First-principles data

DFT-PBE gives the (001) surface plane of Hf$_3$CN$_2$ (I4/mmm) (6.9 Å film) a mean nearest-neighbour (NN) spacing of 2.231 Å, a slab thickness between the outermost nuclei of 4.718 Å and a smallest interatomic separation of 2.176 Å.